Simulation summary

PET-MAD-S 1.6 (machine-learned potential) gives Pt_{Au} (10-fold site) in tetragonal Au₂Cu₂Sn (I4mm) (1 in 10) a substitution energy of -0.5 eV.

N12 predicts that Te_{Br} in tetragonal CuGaBr₄ (I4̄) (1 in 20) (remark: doubtful: it includes the strain energy of another functional's geometry) has a substitution energy of 1.7 eV.